| formula | space group | system | method | remark | result |
|---|---|---|---|---|---|
| ordered Hf$_{0.5}$Zr$_{0.5}$O$_{2}$ | Pc | H$_{i}$–W$_{Hf}$ complex, polar orthorhombic phase, Hf and Zr in alternate (001) planes, charge -1, spin 1, about C1 symmetry, nucleus: H with 1 W at 1.70 Å and 1 Zr at 2.03 Å, part of the defect, 1.7 Å from the atom with the most spin | HSE06 | - | A$_{iso}$(¹H) -35.3 MHz; ¹H anisotropic hyperfine constant b (A∥ = a + 2b) 10.2 MHz; spin-up minus spin-down electron count in the atom's Voronoi cell 0.073 electrons; s-projected spin magnetization within the atom's PAW sphere -0.018 electrons; net p-electron spin within the atom's projector augmented-wave sphere 0.003 electrons |
| AlAs | F$\bar{4}$3m | indium on the aluminum sublattice at the Al-core 90° Shockley partial dislocation, Burgers vector 1/6⟨112⟩, line along ⟨110⟩, glide plane (111), core structure: glide set, with the double-period reconstruction, one defect per 16.1 Å of line | r²SCAN | this method missed its lab check in Si | E$_{b}$ to the dislocation (q = 0, E$_{b}$ > 0 attractive) 0.35 eV |
| alpha-Al2O3 | R-3c | interstitial Al, net spin 1 μB at charge 0 and 0 μB at charge -1, in a metastable form at charge -1 | DD-r²SCAN | such values missed their lab check | vertical photoionisation energy for electron release from charge state -1 3.13 eV; vertical PL energy, valence band hole captured by the defect at q = -1 7.01 eV |
| diamond-cubic Ge | Fd$\bar{3}$m | Co$_{i}$, charge state +1, 2 unpaired electrons, free-carrier scattering neglected | PBEsol (partly with r²SCAN force constants) + T-matrix and Boltzmann transport | the same calculation in r2SCAN missed its lab check on dopants that give free carriers; leaves out scattering by the defect's spin or reorientation; the host's gap nearly or wholly closes in this functional; sensitive to a small gap between the defect's levels | critical defect concentration for a 10% drop in κ$_{L}$ at 300 K 1.3e+19 cm^-3; critical defect concentration for a 50% drop in κ$_{L}$ at 300 K 3.3e+20 cm^-3 |
| InGaZnO$_{4}$ quenched into the amorphous state at 3 K ps⁻¹ | - | Zn atom (bonded to 5 O; 2.54 Å from the defect) at interstitial H (charge +1; as a hydroxyl; nearest metals Ga at 2.2 Å, Zn at 2.4 Å, Zn at 2.4 Å, Zn at 2.5 Å and In at 2.7 Å) | r²SCAN | such values missed their lab check; a learned potential made the glass | QCC C_Q for Zn-67 -10.8 MHz; EFG asymmetry parameter η 0.67 |
| amorphous GaZnO_x (Ga/Zn = 2/1) | - | O atom (of a hydroxyl; neighbours Ga at 1.89 Å (which has 4 O), Ga at 2.14 Å (5 O); H at 0.979 Å; 0.98 Å from the defect) at interstitial H (charge +1; as a hydroxyl; nearest metals Ga at 2.3 Å, Ga at 2.6 Å, Ga at 2.7 Å, Ga at 3.1 Å and Ga at 3.3 Å) | LAK with a full core hole on r²SCAN geometries | such values missed their lab check; a learned potential made the glass; includes a lasting rearrangement of the glass | oxygen K-edge absorption threshold shift ΔE relative to the same atom in the absence of the defect 1.18 eV; shift in the center of gravity of the O K-edge absorption relative to the same atom without the defect 0.71 eV |
| Pca2₁ HfO$_{2}$ with 6.25% Sc on cation sites, compensated by vacancies on 1.56% of O sites | - | ε = -1% (biaxial), (001) film, Hf$_{30}$Sc$_{2}$O$_{63}$ SQS supercell, uniform P reversal along the tetragonal-mediated path | GGA-PBEsol | the same calculation in r2SCAN+rVV10 missed its lab check; real films switch at far lower fields | intrinsic E$_{c}$ from the steepest slope of the path (forward) 15.1 MV/cm; intrinsic coercive field from the maximum slope of the switching path, backward 14.2 MV/cm |
| [Si(C$_{3}$H$_{2}$O$_{4}$)$_{2}$(OH)$_{2}$]²⁻ dissolved in water | - | octahedral, singlet, ligand bound by 4 carboxyl O; ligand, in any protonation state: malonate | B3LYP-D4/C-PCM with no outer waters | - | r(O–H) for the most positive H 0.966 Å; zero-point vibrational energy 368.4 kJ/mol; Si coordination number 6 |
| reaction of 5 Ti(C$_{6}$H$_{6}$)$_{2}$(g) with 3 Si$_{2}$H$_{6}$(g) to give Ti$_{5}$Si$_{3}$(s), 10 C$_{6}$H$_{6}$(g), 3 H$_{2}$(g) and 3 SiH$_{4}$(g) | - | - | ωB97M(2) with measured sublimation enthalpies and rev-vdW-DF2's formation energy of the solid | the same calculation in ωB97M-V missed its lab check | heat of reaction at 298 K (ΔH) -7.48 eV |
| rhombohedral LaAlO3 | R-3c | N on O's site | r²SCAN | - | Bader charge on N for defect charge state q = +3 -0.46 e; Bader charge on N for defect charge state q = +1 -1.18 e; Bader charge on N for defect charge state q = 0 -1.60 e; Bader charge on N for defect charge state q = -1 -2.07 e |
| MoF$_{4}$–F bond-breaking step MoF$_{5}$* → MoF$_{4}$* + F* on Si-terminated t-MoSi$_{2}$(112) with 3.2 N(CH$_{3}$)$_{2}$ nm⁻² preadsorbed | - | slab area 1.24 × 10⁻¹⁴ cm² per cell | harmonic transition-state theory on rev-vdW-DF2 | this method missed its lab check on clean surfaces' barriers; no saddle, as the path falls straight to the products; may be too fast, as any rise to the separated fragments isn't counted; further bonds break past the saddle | base-10 logarithm of the reaction probability per incident gas molecule at 300 °C, if not blocked by the layer 0.0 |
| amorphous 2:3:1 indium-gallium-zinc oxide | - | Ga atom (bonded to 5 O; 3.73 Å from the defect) at interstitial H (charge -1; as a hydroxyl; nearest metals Ga at 2.3 Å, In at 2.7 Å, In at 2.8 Å, In at 3.1 Å and Ga at 3.2 Å) | r²SCAN | such values missed their lab check; a learned potential made the glass; it may ionize in a larger cell; metals trap two of the electrons, and in HSE06 such forms are almost never as stable as charge +1 | C_Q(⁷¹Ga) -5.5 MHz; EFG asymmetry parameter η 0.60 |
| ordered In$_{0.5}$Al$_{0.5}$P | P$\bar{4}$m2 | Ga$_{In}$, each chemical potential set to the energy per atom of the pure element | r²SCAN with HSE06 band edges | not checked against measurements | formation energy (E$_{F}$ = E$_{g}$/2) -0.25 eV; most stable charge state with the Fermi level at midgap 0.00 e |
| adsorbed molybdenum cluster of 4 atoms on single-layer MoTe$_{2}$ | - | putative global minimum, unreacted with the surface | HSE06+D3(BJ)//r²SCAN+rVV10 | the same calculation in r2SCAN+rVV10 missed its lab check; rests on an intact structure that is metastable against reacting with the surface; the program warned about an electronic state | fragmentation energy into adsorbed clusters of 2 and 2 atoms 0.94 eV |
| cubic AsGa | - | O$_{As}$–Mg$_{Ga}$ complex, charge-state-specific ground-state geometry | HSE06 | - | trace of the relaxation volume tensor for q = -2, E$_{F}$ at the VBM -14.2 Å³; relaxation volume at charge -2, Fermi level at the bottom of the conduction band -52.0 Å³; min. slope of formation energy vs. (001) biaxial tensile strain across orientational variants of the defect, q = -2, E$_{F}$ = VBM 31 meV/%; largest (most positive) strain derivative of the formation energy among defect orientations, (001) biaxial tension, charge state -2, Fermi level at the valence band maximum 159 meV/%; dE_f/dε for uniaxial stress ∥ [110] (ε > 0 in tension, q = -2, E$_{F}$ = E$_{VBM}$, min. over orientations) -32 meV/%; max ∂E$_{form}$/∂ε for [110] uniaxial stress, tension positive, maximum taken over orientations, charge state q = -2, ε$_{F}$ = VBM 96 meV/% |
| amorphous 3:2:1 indium-gallium-zinc oxide | - | H atom (neighbours In at 1.79 Å (which has 5 O), Ga at 1.91 Å (4 O); nearest O at 2.29 and 2.39 Å) at interstitial H (charge -1; as H on metal; nearest metals In at 1.8 Å, Ga at 1.9 Å, Ga at 2.3 Å, In at 2.6 Å and Ga at 3.7 Å) | HSE06 on r²SCAN geometries | such values missed their lab check, which had only other elements; a learned potential made the glass; usually not the lowest form at this charge; includes a lasting rearrangement of the glass | electric quadrupole coupling constant C_Q of the ²H nucleus 0.046 MHz; EFG asymmetry parameter η 0.50 |
| wurtzite GaN | P6$_{3}$mc | H$_{i}$–Sn$_{Ga}$ complex, M$_{tot}$ = 1 μ_B at q = +1, M$_{tot}$ = 0 μ_B at q = 0, metastable state at q = +1 | r²SCAN + one-dimensional multiphonon theory with HSE06 coupling | one charge is never the lowest (negative U); other routes probably dominate; such values missed their lab check badly, and real capture can be far faster | direct multiphonon electron capture cross-section at 300 K, charge state +1 1.2e-14 cm² |
| antimony cluster containing 5 atoms, supported on iridium(111) | - | putative global minimum, unreacted with the surface | GGA-PBEsol | the same calculation in r2SCAN+rVV10 missed its lab check | island binding energy per atom with respect to well-separated adatoms (> 0 if bound) -0.15 eV; E_(N−1) + E$_{1}$ − E$_{N}$ (adsorbed clusters and isolated adatom) -0.26 eV; energy released per atom on forming the adsorbed cluster from free gas-phase atoms (positive if exothermic) 4.82 eV; fragmentation energy into adsorbed clusters of 3 and 2 atoms -0.45 eV |
| La$_{2}$O$_{3}$ in non-crystalline form | - | reaction La-O + NH3 → La-NH2 + H-O of one molecule with one La-O bond, at one representative 2.36 Å La–O bond, attacked La coordinated by 6 O, leaving O by 4 La at 100°, 120° and 133° to that bond | transition-state theory on r²SCAN+rVV10 | not checked against measurements; a learned potential made the glass; other bonds change too; may be several orders of magnitude too high; the search is unsure in glasses with a metal; includes the molecule's move from another atom, where it may react more easily; the attacked bond doesn't fully break; a higher saddle may lie on the way; no tunnelling or back reaction | common logarithm of the rate constant in s⁻¹ at T = 25 °C, given a molecule neighboring the bond 2.2 |
| amorphous InGaO_x (In/Ga = 1/5) | - | O atom (bonded to 1 In and 2 Ga; 3.96 Å from the defect) at an O vacancy holding two H (charge +2; as one H on metal and a hydroxyl; the missing O was bonded to 1 In and 2 Ga; nearest metals Ga at 1.8 Å, Ga at 1.9 Å, In at 2.3 Å, Ga at 3.1 Å and Ga at 3.3 Å) | r²SCAN | not checked against measurements; a learned potential made the glass; without the cell's charged background, about 0.2 eV higher per unit of positive charge; with the core hole its sign may differ | initial-state O 1s binding energy relative to the average for oxygen in the defect-free film -0.21 eV; O 1s binding energy shift without final-state effects, relative to the same atom in the absence of the defect 0.15 eV |
| β-Si3N4(0001) with 6.0 NH2 and 6.0 NH per nm² | - | reaction N-SiH2(NHtBu)* + H → N-SiH(NHtBu)* + H2 (hydrogen abstraction by a radical; following N-H* + SiH2(NHtBu)2 → N-SiH2(NHtBu)* + tBuNH2; the grafted Si is bonded to one NH of the surface), 1.50 nm² cell | HSE06-D3(BJ)//r²SCAN+rVV10 | not checked against measurements; no other adsorption site was searched | initial-state adsorption energy ΔE$_{ads}$ (negative if energetically favourable) -0.05 eV |
| (0001)-oriented wurtzite-phase ZnO, surface-hydroxylated to 5.6 bridging OH groups/nm² | - | surface O atom (bonded to H and Zn, and to Ga of the adsorbate; donating an H bond to O; 0.6 Å above the adsorbate-free surface's top heavy atom; one of 2 alike) beside reacted GaEt3 (split into C4H10Ga (on O) and C2H5 (on Zn)), at a coverage of 0.92/nm² | r²SCAN on r²SCAN+rVV10 geometries | the slab has an unscreened polarization field; other products may be lower | Bader atomic charge q(O) in the electronic ground state -1.31 e; net Bader charge of the core-ionized oxygen atom, core-hole charge included -0.82 e; highest minus lowest initial-state O 1s core-level shift (CLS) among like atoms 0.07 eV |
| monoclinic (P21/c) ZrO2 with Zn on 3.12% of the cation sites and compensating vacancies on 1.56% of the O sites | - | clamped to the polar phase's (001) plane at 0% biaxial strain, in its own lowest orientation, one quasi-random Zr31ZnO63 cell | HSE06 on r²SCAN+rVV10 geometries | not checked against measurements | E$_{HOMO}$ − E$_{HOMO}$(polar Pca2_1 film), anion-aligned -0.14 eV; anion-aligned conduction band edge, with the polar Pca21 film's conduction band edge as zero 0.12 eV |
| aqueous [Sc(C6H6O7)(H2O)4]⁺ | - | distorted pentagonal bipyramidal, singlet, ligand bound by 1 alcohol OH and 2 carboxyl O, protonated at carboxyl O and coordinated alcohol O; ligand, in any protonation state: citrate | B3LYP-D4/C-PCM with no outer waters | - | shortest Sc–O bond distance to the ligand's carboxyl O 2.036 Å; longest bond distance between Sc and a carboxyl O of the ligand 2.125 Å; Sc–OH_alcohol distance to the ligand 2.243 Å; shortest Sc–O$_{w}$ bond distance 2.203 Å; maximum Sc–O distance to coordinated water 2.231 Å |
| H interstitial close to the Si(111)/SiO$_{2}$ interface | - | position 0.1 Å into a-SiO$_{2}$ from interface 1, 2 Si nearest neighbours at charge +1, 1 Si nearest neighbours at charge -1, E$_{F}$ at the top of the Si valence band, chemical potential set by H$_{2}$ molecules | r²SCAN | one site in one model; not checked against measurements | E$_{form}$(q = +1) 0.55 eV; E$_{form}$(q = 0) 0.97 eV |
| amorphous InGaO_x (In/Ga = 3/1) | - | O atom (neighbours In at 2.11 Å (which has 5 O), In at 2.23 Å (5 O), In at 2.25 Å (6 O), In at 2.30 Å (6 O); 3.38 Å from the defect) at an O vacancy holding one H (charge +1; as H on metal; the missing O was bonded to 4 In; nearest metals In at 2.2 Å, In at 2.3 Å, In at 2.3 Å, In at 2.4 Å and In at 3.6 Å) | HSE06 ΔSCF on r²SCAN geometries | not checked against measurements; a learned potential made the glass; without the cell's charged background, about 0.2 eV higher per unit of positive charge | ΔE$_{B}$(O 1s) with respect to the pristine-film O average 0.19 eV |
| hydroxylated (101) face of α-cristobalite SiO$_{2}$ with 4.9 OH nm⁻² present as single silanols | - | band of the Si-O stretch of OH bonded to Si (mixed with the bend of OH bonded to Si; motion of the slab's own bonds; 6 modes per cell) at the reacting site before the step La-O-H* + HfCl4 → La-O-HfCl3* + HCl (earlier: LaCp3 binds at O-H and loses Cp as CpH, then H2O replaces the grafted group's Cp with OH, releasing CpH (twice)), computational cell 1.6 nm² in area | GGA-PBEsol | not checked against measurements; other bonds also changed, which the equation doesn't show | absolute IR intensity A per cell (E-field perpendicular to the surface) 430 km/mol |
| the reaction CH3CH2I* → CH2CH2I* + H* on Mo(110) precovered with 4.5 N(CH3)2 per nm² | - | 1.12 nm² cell | harmonic transition-state theory on optB88-vdW//rev-vdW-DF2 | the same calculation in rev-vdW-DF2 missed its lab check on clean surfaces' barriers; the layer rearranges into a higher form than its reference, and a lower one may exist; a lower path, on which other bonds change too, may exist; may be too fast, as any rise to the separated fragments isn't counted; a reactant or product has no intact minimum | base-10 logarithm of the reaction probability per incident gas molecule at 300 °C, if not blocked by the layer -5.9 |
| Ni | Fm-3m | W migration by the vacancy mechanism, path: the lowest for long-range travel, on Ni's site, paired with a vacancy of Ni | RPBE | this method missed its lab check | migration barrier at a hydrostatic volumetric strain of -1.5% 1.296 eV; migration barrier at a hydrostatic volumetric strain of +1.5% 1.316 eV; lowest migration barrier over all orientations under -2% biaxial strain in the (111) plane 1.232 eV; lowest migration barrier over all orientations under +2% biaxial strain in the (111) plane 1.268 eV; activation energy for migration in the most favorable orientation, uniaxially stressed along [100] to -1% strain 1.261 eV; activation energy for migration in the most favorable orientation, uniaxially stressed along [100] to +1% strain 1.228 eV |
| amorphous In-Ga-Zn oxide (In:Ga:Zn = 4:1:1) | - | In atom (bonded to 5 O at 2.07 to 2.33 Å), defect-free, quenched sample 7 | r²SCAN with semicore states | such values missed their lab check, which had only other elements; a learned potential made the glass | nuclear quadrupole interaction constant C_Q(¹¹⁵In) 91 MHz |
| amorphous 1:4:1 indium-gallium-zinc oxide | - | O atom (bonded to 2 Ga and 1 Zn at 1.83 to 1.95 Å), sample 6, generated by quenching, no defect introduced | LAK on r²SCAN geometries | such values missed their lab check; a learned potential made the glass | ¹⁷O QCC (C_Q) 4.78 MHz |
| CoCl2 adsorbed on Al/Co-terminated CoAl(110) precovered with 17.6 Co per nm² | - | 0.91 nm² cell | rev-vdW-DF2 | it may split as it lands | minimum Co(ads)-Co(surf) bond distance 2.26 Å; d$_{min}$(Cl–Co), adsorbate Cl to surface Co 2.27 Å; intramolecular Co–Cl bond length of the adsorbed species 2.20 Å |